DFT results

r2SCAN+rVV10 predicts that a (100)-oriented surface of V3O5 (Cmcm) has an E_vac − EF of 3.99 eV.